DFT results

Calculations on the gallium aluminum arsenide Ga2AlAs3 in P3m1, trigonal (+1.2% (0001) biaxial strain) with GLLB-SC yield an electron band mass of 0.08 m_e. With LDA, we obtain for CdPb6Se2Te5 in R3m, rhombohedral (remark: doubtful: the gap is so narrow that the bands may be inverted) an electron band mass of 0.34 m_e.